Computed values

compound & space group & system & functional & result \\
\hline
SiGe & R3 & at 5 GPa & HSE06 & density of states within about 0.2 eV of the Fermi level 0.046 states/eV per atom \\
SrAu$_{2}$In & R-3m & - & SCAN & density of states within about 0.2 eV of the Fermi level 0.422 states/eV per atom; mean Fermi velocity 9.114 10⁵ m/s \\
hafnium lead carbide MAX phase & - & (0001) in-plane biaxial strain of +1.5%, no out-of-plane cell relaxation & PBEsol & density of states within about 0.2 eV of the Fermi level 0.382 states/eV per atom; energy relative to the unstrained cell 7.972 meV/atom; mean in-plane stress, positive in tension 4.772 GPa \\
CGe$_{2}$Si$_{5}$ & P3m1 & - & SCAN & density of states within about 0.2 eV of the Fermi level 0.058 states/eV per atom \\